First-principles data

Within HSE06, La4Se7S [P1] is found to have a calculated E$_g$ of 0.57 eV.
Within G0W0 with spin-orbit coupling, rhombohedral BiBa$_2$SbO$_6$ is found to have a calculated E$_g$ of 3.01 eV.
Within HSE06, Al$_2$Mg$_2$Po$_5$ [P$\bar{3}$m1, #164] is found to have a calculated E$_g$ of 0.24 eV.
Within r2SCAN, Ba24NiMo7O48 [P1] is found to have a calculated E$_g$ of 0.60 eV.
UGd$_2$S$_5$ [Pnma, #62] was studied in r2SCAN, where its calculated E$_g$ equals 0.25 eV.
Within HSE06, orthorhombic CaTiO3 [Pnma] is found to have a calculated E$_g$ of 3.92 eV. Measurements on it find a band gap of 3.6 eV (orthorhombic).
PtMo7Se16 [P1] was studied in HSE06, where its calculated E$_g$ equals 0.70 eV.
Within HSE06, Al$_2$CS [I$\bar{4}$2d, #122] is found to have a calculated E$_g$ of 2.51 eV.
chalcopyrite magnesium germanium phosphide was studied in r2SCAN, where its calculated E$_g$ equals 1.73 eV. In experiments on MgGeP2 (sphalerite, F-43m), the band gap is 2.0 eV.
SnInSe$_3$ [P$\bar{3}$1m, #162] was studied in HSE06, where its calculated E$_g$ equals 0.72 eV.
Within HSEsol, Sn$_3$Ti$_{16}$FeO$_{40}$ [P1, #1] is found to have a calculated E$_g$ of 1.97 eV.
Within HSE06, ReTbB$_4$ [Pbam, #55] (remark: 4f levels left out) is found to have a calculated E$_g$ of 0.00 eV.